Computed values

Task: estimate the r2SCAN result for a Ga atom (bonded to 4 O; to 5 O without the defect; 3.10 Å from the defect) at interstitial H (charge +1; as a hydroxyl; nearest metals Ga at 2.4 Å, Zn at 2.5 Å, Zn at 2.6 Å, Ga at 2.7 Å and Ga at 3.0 Å) in a-GaZnO (Ga:Zn = 2:1) (remark: such values missed their lab check; a learned potential made the glass; includes a lasting rearrangement of the glass).
Answer: ⁷¹Ga quadrupole coupling C_Q (eQV_zz/h) -11.9 MHz and η (EFG) 0.79

Task: estimate the r2SCAN with semicore states result for a Ga atom (bonded to 4 O at 1.81 to 1.88 Å) in amorphous In-Ga oxide (In:Ga = 1:1) (defect-free, quenched sample 5) (remark: such values missed their lab check; a learned potential made the glass; the sign means little, as η is near 1).
Answer: ⁷¹Ga quadrupole coupling C_Q (eQV_zz/h) 15.2 MHz

Task: estimate the r2SCAN result for a Ga atom (bonded to 4 O and 1 H; to 5 O without the defect; 1.78 Å from the defect) at an O vacancy holding one H (charge +1; as H on metal; the missing O was bonded to 3 Ga; nearest metals Ga at 1.8 Å, Ga at 1.8 Å, Ga at 2.0 Å, Zn at 2.9 Å and Ga at 3.0 Å) in a-GaZnO (Ga:Zn = 5:1) (remark: such values missed their lab check; a learned potential made the glass).
Answer: ⁷¹Ga quadrupole coupling C_Q (eQV_zz/h) 24.3 MHz and η (EFG) 0.73

Task: estimate the HSE06 on r2SCAN geometries result for a Ga atom (bonded to 4 O; to 5 O without the defect; 2.21 Å from the defect) at an O vacancy (charge +2; the missing O was bonded to 3 Ga; nearest metals Ga at 2.1 Å, Ga at 2.2 Å, Ga at 3.0 Å, Ga at 3.1 Å and Ga at 3.3 Å) in amorphous Ga2O3 (remark: such values missed their lab check; a learned potential made the glass).
Answer: ⁷¹Ga quadrupole coupling C_Q (eQV_zz/h) 19.0 MHz

Q: What does r2SCAN give for a Ga atom (bonded to 5 O; to 4 O without the defect; 2.15 Å from the defect) at an O vacancy (charge +2; the missing O was bonded to 1 In and 2 Ga; nearest metals Ga at 2.1 Å, Ga at 2.4 Å, Ga at 2.8 Å, In at 3.2 Å and Ga at 3.4 Å) in amorphous In-Ga oxide (In:Ga = 1:2) (remark: such values missed their lab check; a learned potential made the glass; includes a lasting rearrangement of the glass)?
A: The ⁷¹Ga quadrupole coupling C_Q (eQV_zz/h) is 24.9 MHz and the η (EFG) is 0.24.

Task: estimate the LAK on r2SCAN geometries result for a Ga atom (bonded to 4 O; 3.12 Å from the defect) at an O vacancy holding one H (charge -1; as H on metal; the missing O was bonded to 1 In, 1 Ga and 1 Zn; nearest metals Ga at 1.5 Å, In at 1.8 Å, Zn at 2.3 Å, In at 3.4 Å and Ga at 3.6 Å) in amorphous In-Ga-Zn oxide (In:Ga:Zn = 1:4:1) (remark: such values missed their lab check; a learned potential made the glass; metals trap two of the electrons, and in HSE06 such forms are almost never as stable as charge +1).
Answer: ⁷¹Ga quadrupole coupling C_Q (eQV_zz/h) -17.0 MHz

Q: What does r2SCAN give for a Ga atom (bonded to 4 O; 3.04 Å from the defect) at an O vacancy holding one H (charge -1; as H on metal; the missing O was bonded to 1 Ga and 2 Zn; nearest metals Zn at 1.5 Å, Ga at 1.6 Å, Zn at 1.9 Å, Ga at 3.2 Å and Zn at 3.2 Å) in amorphous Ga-Zn oxide (Ga:Zn = 1:2) (remark: such values missed their lab check; a learned potential made the glass; metals trap two of the electrons, and in HSE06 such forms are almost never as stable as charge +1)?
A: The ⁷¹Ga quadrupole coupling C_Q (eQV_zz/h) is 11.4 MHz and the η (EFG) is 0.44.

Task: estimate the LAK on r2SCAN geometries result for a Ga atom (bonded to 4 O; 3.96 Å from the defect) at an O vacancy (charge 0; the missing O was bonded to 1 In and 2 Ga; nearest metals Ga at 1.6 Å, In at 1.7 Å, Ga at 2.8 Å, Ga at 3.2 Å and Ga at 3.6 Å) in amorphous oxide with a metal composition of In:Ga:Zn = 2:3:1 (remark: such values missed their lab check; a learned potential made the glass; includes a lasting rearrangement of the glass).
Answer: ⁷¹Ga quadrupole coupling C_Q (eQV_zz/h) 20.9 MHz

Task: estimate the r2SCAN result for a Ga atom (bonded to 4 O; 3.59 Å from the defect) at two interstitial H from a split H2 (charge 0; as one H on metal and a hydroxyl; the metals nearest to either H are In at 1.9 Å, In at 2.4 Å, Ga at 2.4 Å, In at 2.5 Å and In at 2.9 Å) in a-InGaO (In:Ga = 3:1) (remark: such values missed their lab check; a learned potential made the glass; the sign means little, as η is near 1).
Answer: ⁷¹Ga quadrupole coupling C_Q (eQV_zz/h) 20.6 MHz and η (EFG) 0.95

Task: estimate the HSE06 on r2SCAN geometries result for a Ga atom (bonded to 4 O; 3.06 Å from the defect) at an O vacancy holding one H (charge -1; as H on metal; the missing O was bonded to 1 In and 2 Ga; nearest metals Ga at 1.7 Å, In at 1.8 Å, Ga at 2.2 Å, Ga at 3.2 Å and Ga at 3.3 Å) in a-InGaO (In:Ga = 1:5) (remark: such values missed their lab check; a learned potential made the glass; metals trap two of the electrons, and in HSE06 such forms are almost never as stable as charge +1).
Answer: ⁷¹Ga quadrupole coupling C_Q (eQV_zz/h) -8.6 MHz

Task: estimate the r2SCAN with semicore states result for a Ga atom (bonded to 5 O at 1.83 to 2.05 Å) in amorphous In-Ga-Zn oxide (In:Ga:Zn = 1:2:1) (defect-free, quenched sample 5) (remark: such values missed their lab check; a learned potential made the glass).
Answer: ⁷¹Ga quadrupole coupling C_Q (eQV_zz/h) -22.3 MHz

Task: estimate the LAK on r2SCAN geometries result for a Ga atom (bonded to 5 O at 1.86 to 2.05 Å) in amorphous oxide with a metal composition of In:Ga:Zn = 3:1:1 (defect-free, melt-quenched sample 5) (remark: such values missed their lab check; a learned potential made the glass).
Answer: ⁷¹Ga quadrupole coupling C_Q (eQV_zz/h) -6.7 MHz

Q: What does LAK on r2SCAN geometries give for a Ga atom (bonded to 4 O; 3.54 Å from the defect) at an O vacancy holding one H (charge +1; as H on metal; the missing O was bonded to 1 Ga and 3 Zn; nearest metals Ga at 1.7 Å, Zn at 2.0 Å, Zn at 2.1 Å, Zn at 2.6 Å and Zn at 3.4 Å) in amorphous oxide with a metal composition of In:Ga:Zn = 1:3:6 (remark: such values missed their lab check; a learned potential made the glass)?
A: The ⁷¹Ga quadrupole coupling C_Q (eQV_zz/h) is 14.2 MHz.

Q: What does HSE06 on r2SCAN geometries give for a Ga atom (neighbours O at 1.84, 1.88, 2.05 and 2.08 Å; H at 1.63 Å; nearest metal Zn at 2.89 Å; 1.63 Å from the defect) at an O vacancy holding two H (charge 0; as two H on metals; the missing O was bonded to 2 Ga and 2 Zn; nearest metals Zn at 1.9 Å, Ga at 2.0 Å, Ga at 2.1 Å, Zn at 2.4 Å and Zn at 3.4 Å) in amorphous In-Ga-Zn oxide (In:Ga:Zn = 1:3:2) (remark: such values missed their lab check; a learned potential made the glass)?
A: The ⁷¹Ga quadrupole coupling C_Q (eQV_zz/h) is 17.2 MHz and the η (EFG) is 0.10.

Task: estimate the LAK on r2SCAN geometries result for a Ga atom (neighbours O at 1.98, 2.01, 2.03, 2.07 and 2.32 Å; H at 1.59 Å; nearest metal In at 3.20 Å; 1.59 Å from the defect) at interstitial H (charge -1; as H on metal; nearest metals Ga at 1.6 Å, Ga at 2.9 Å, In at 3.0 Å, Zn at 3.5 Å and Ga at 3.5 Å) in amorphous oxide with a metal composition of In:Ga:Zn = 3:2:1 (remark: such values missed their lab check; a learned potential made the glass; usually not the lowest form at this charge; the sign means little, as η is near 1).
Answer: ⁷¹Ga quadrupole coupling C_Q (eQV_zz/h) -29.6 MHz and η (EFG) 0.97

Q: What does LAK on r2SCAN geometries give for a Ga atom (bonded to 4 O; 2.88 Å from the defect) at an O vacancy holding two H (charge +2; as one H on metal and a hydroxyl; the missing O was bonded to 2 In and 1 Zn; nearest metals In at 1.8 Å, Zn at 2.5 Å, Zn at 2.7 Å, In at 2.8 Å and Zn at 3.2 Å) in amorphous oxide with a metal composition of In:Ga:Zn = 2:1:2 (remark: such values missed their lab check; a learned potential made the glass; the structure isn't a minimum in HSE06; includes a lasting rearrangement of the glass)?
A: The ⁷¹Ga quadrupole coupling C_Q (eQV_zz/h) is -9.1 MHz.